Task: estimate the r2SCAN result for an O atom (bonded to 1 In and 3 Zn; 3.81 Å from the defect) at interstitial H (charge +1; as a hydroxyl; nearest metals Zn at 2.3 Å, Zn at 2.4 Å, Zn at 2.5 Å, In at 2.6 Å and Zn at 2.7 Å) in a-In-Zn-O (cation ratio In:Zn = 1:2) (remark: such values missed their lab check; a learned potential made the glass; includes a lasting rearrangement of the glass).
Answer: ¹⁷O NMR quadrupolar coupling parameter C_Q -2.34 MHz and η_Q 0.70

Task: estimate the r2SCAN-D4//ωB97X-D3(BJ) (ωB97X-V for some structures) result for the product complex of the gas-phase reaction MoO2(acac)2 + Si(NH2)3 → MoO(acac)2 + Si(O)(NH2)3 (doublet; second reactant: a molecular model of a K centre, which is a threefold Si with an unpaired electron; surface modeled: silicon nitride; acac: acetylacetonate) (remark: not checked against measurements).
Answer: H − H(separated reactants) at 298 K -320.1 kJ mol⁻¹

Q: What does HSE06 give for the Mg_Al-Si_Al complex in theta-aluminum oxide (net charge -1, electron spin 1/2, host Al sites with 4 bonds to O averaging 1.77 Å and 6 averaging 1.93 Å, symmetry close to C1) (remark: this charge is never the stable one)?
A: The total aluminum spin population is 0.21 electrons, the total magnesium spin population is 0.00 electrons, the total oxygen spin population is 0.41 electrons and the total silicon spin population is 0.38 electrons.

Q: What does LC-ωPBE-D3(BJ)/SMD//B3LYP-D4 give for In–N bond breaking in InCl2(H2O)-NHIn(OH)2(H2O) (InN model cluster) by H2O2(aq) with its O–O bond retained (extra explicit waters: 3, etchant: 1 M, path: new group binds to the metal first) (remark: this method missed its lab check; the metal has fewer neighbors than in many solids, so may react far more easily than its film; the metal may hold too few waters; ωB97M-V's barriers on metals are below measured ones; forms with a further bridge, which can be much lower, were left out)?
A: The Gibbs energy of activation at 25 °C taken as the largest increase from the reactants or any preceding minimum is 66.0 kJ mol⁻¹ and the log10 of the per-bond transition state theory rate in s⁻¹ at 25 °C in 1 M etchant is 1.2.

Q: What does r2SCAN ΔSCF give for the F_C-Ga_Si complex in 4H-silicon carbide (P63mc) (4H polytype, charge +2, on the Si site with 4 C at 1.89 to 1.90 Å and the C site with 4 Si at 1.89 Å, atom: F with 2 Si at 1.88 to 2.06 Å and 1 Ga at 2.36 Å, part of the defect) (remark: such values missed their lab check, which had only other elements)?
A: The F 1s XPS chemical shift vs. F on the C site (q = +1) is 0.57 eV, the F 1s initial-state CLS vs. F_C (q = +1) is 0.93 eV and the final-state contribution to the F 1s core-level shift relative to F on the C site in charge state +1 is -0.36 eV.

Q: What does r2SCAN give for Sb-site-doped InSb (F-43m) with 9.0×10²⁰ Si atoms per cm³ (6.25% of that sublattice) (periodic impurity array (q = 0), undoped r2SCAN+rVV10 latt. params., w/o SOC) (remark: the same calculation in HSE06 missed its lab check)?
A: The theoretical change in E_g on adding as many holes to the undoped host in jellium is 0.008 eV, the optical band gap widening (undoped host, same hole concentration, jellium background) is 0.621 eV, the Drude effective mass of the pure host with as many valence-band holes on a homogeneous negative background is 0.404 m_e and the unscreened plasma energy of the pristine host with as many holes and a uniform compensating background charge is 1.75 eV.

Q: What does HSE06 ΔSCF give for a Hf atom (bonded to 6 O at 1.98 to 2.15 Å; 2.5 Å from the defect's centre; 1.2 Å into the amorphous HfO2 from the interface) at an O vacancy with added H (charge +3; 1.0 Å into the amorphous HfO2 from the interface) in a stack of amorphous InGaZn4O7 with an amorphous HfO2 overlayer (remark: atoms' shifts narrowly missed their lab check; one small model of the interface; includes a wider rearrangement of the stack; atoms move off their sites; the passivant doesn't stay bonded at the defect; the frozen core made Hf's shifts 21% too large in test molecules)?
A: The E_B − ⟨E_B⟩ for Hf 4f (average taken inside the amorphous HfO2 without the defect) is 0.22 eV.

Task: estimate the HSE06 result for F on O's site in amorphous In-Ga-Zn oxide (In:Ga:Zn = 1:1:2) (mean over sites) (remark: a learned potential made the glass; not checked against measurements; a lower hop is often missed; one hop doesn't show how mobile it is; the sites that gave a value needn't be typical).
Answer: lowest single-jump migration energy of F (charge +1) 1.62 eV

Q: What does r2SCAN give for Mg on Ga's site next to O on P's site in zinc-blende GaP (F-43m) (charge -2, Cs symmetry)?
A: The O–Ga separation averaged over 2 neighbours of the defect's oxygen atom (64-site supercell, single-k-point sampling) is 1.907 Å, the d(Mg–O) at the defect (64-atom host supercell, 1 k-point) is 1.998 Å and the total spin magnetic moment is 0 μB.

Task: estimate the HSE06 on r2SCAN geometries result for an In atom (bonded to 6 O; 2.67 Å from the defect) at interstitial H (charge +1; as a hydroxyl; nearest metals In at 2.6 Å, Ga at 2.7 Å, In at 2.7 Å, In at 3.3 Å and In at 3.4 Å) in amorphous InGaZnO_x (In/Ga/Zn molar ratio 10/1/1) (remark: such values missed their lab check, which had only other elements; a learned potential made the glass; includes a lasting rearrangement of the glass).
Answer: ¹¹⁵In quadrupolar coupling constant C_Q -94 MHz

Q: What does harmonic transition-state theory on RPBE//rev-vdW-DF2 give for AlHCl2* → AlCl2* + H* on Co(0001) (remark: a bond is so stretched that an adsorbate may be little more than its pieces; no saddle, as the path falls straight to the products)?
A: The log10 k_f(200 °C) in s⁻¹ is 13.0, the log10 k_f(300 °C) in s⁻¹ is 12.9 and the log10 k_f(400 °C) in s⁻¹ is 12.7.

Q: What does r2SCAN give for a single B atom inserted into amorphous Ta36Si14N50 (in one cell, at the highest saddle of the easiest endless path, with nearby atoms N 1.42, Si 1.94, Si 2.14, Ta 2.51, Ta 2.96 Å away, without zero-point energy) (remark: not checked against measurements; for H in metallic glasses such barriers are mostly above the measured ones; a learned potential made the glass)?
A: The E_perm per atom vs. α-rhombohedral B is 2.07 eV and the activation energy of the diffusion coefficient is 2.58 eV.

Q: What does optB88-vdW//rev-vdW-DF2 give for *CH3CHC → *CH2CHC + *H on Ni2Al3(10-11) (Al-terminated) (remark: the same calculation in rev-vdW-DF2 missed its lab check)?
A: The forward barrier E_a,fwd, referenced to the adsorbed reactant is 1.10 eV.

Q: What does r2SCAN+rVV10 give for the etch step (*O)3SiF + HF(g) + NH3(g) → (*O)2SiF2 + *OH + NH3(g) (HF breaking the Si-O back bond, with NH3 as the proton's relay) on a-SiO2 slab carrying 1.4 free OH per nm² of surface (Si site with initial bond lengths Si-F 1.58 Å and Si-O 1.63, 1.63, 1.65 Å, breaking the 1.65 Å bond, 1.45 nm² cell) (remark: one patch of a glass that a learned potential made; one site of one small amorphous model; the saddle covers only a later part of the step; the surface is metastable, as it has a lower form)?
A: The theoretical gap between the highest occupied and lowest unoccupied levels of the thin slab at the TS, including surface states is 5.77 eV.

Task: estimate the rev-vdW-DF2 result for an ordered monolayer of the alcohol C18H38O (R-OH → RO* + H*, R = octadecyl, H* on a surface anion) on bare (10-10)-oriented GaN surface (packing density 4.06 molecules/nm², 2 per supercell) (remark: this kind of calculation missed its lab check; such changes were mostly too negative).
Answer: Φ_coated − Φ_uncoated (step in E_vac at zero band bending) -0.36 eV

Q: What does PBEsol on HSE06 geometries give for the Zn_In-F_i complex in bixbyite indium(III) oxide (Ia-3) (charge -1, spin 1/2, on the In site with 6 O at a mean 2.18 Å, about C1 symmetry, nucleus: F with 2 In at 2.13 to 2.15 Å and 1 O at 2.34 Å, part of the defect, 2.34 Å from the atom with the most spin)?
A: The net spin within the atom's Voronoi cell is 0.071 electrons.